DFT results

Mo3 Se3 Te5 W1 [P3m1], neutral Va_Se defect (site 3 of 3), 36-atom cell
functional: rev-vdW-DF2
remark: doubtful
total magnetization of the cell: 0.118 Bohr magnetons
maximum site-projected spin moment: 0.032 Bohr magnetons

M'-YTaO4 [P2/c], Zr substituting for Ta, 1 in 4
functional: GGA-PBEsol
total magnetization of the cell: 0.951 Bohr magnetons
maximum site-projected spin moment: 0.166 Bohr magnetons

Cd1 O2 Zn1 [P-4m2], neutral F_i defect, 32-atom cell
functional: DFT-LDA
total magnetization of the cell: 0.964 Bohr magnetons
maximum site-projected spin moment: 0.199 Bohr magnetons

MgZnO2 [R-3m], neutral Mg vacancy, 32-atom cell
functional: r2SCAN+D3(BJ)
total magnetization of the cell: 2 Bohr magnetons
maximum site-projected spin moment: 0.202 Bohr magnetons

TiSn2S3Se3 [P3m1], Ga substituting for Sn (site 2 of 2), 1 in 8
functional: DFT-LDA
remark: doubtful
total magnetization of the cell: 0.373 Bohr magnetons
maximum site-projected spin moment: 0.081 Bohr magnetons

C6 Si5 Sn1 [P3m1], neutral Va_Si defect (site 1 of 5), 48-atom cell
functional: GGA-PBEsol
total magnetization of the cell: 0.089 Bohr magnetons
maximum site-projected spin moment: 0.093 Bohr magnetons

Ca2 O4 Pb1 [Pbam], neutral Va_Pb defect, 28-atom cell
functional: r2SCAN meta-GGA
total magnetization of the cell: 4.001 Bohr magnetons
maximum site-projected spin moment: 0.693 Bohr magnetons

Bi2 Ni1 S6 Ti1 [R3], Pb_Bi defect (site 2 of 2), 1 in 8
functional: GGA-PBEsol
remark: not the ground state
total magnetization of the cell: 7 Bohr magnetons
maximum site-projected spin moment: 1.032 Bohr magnetons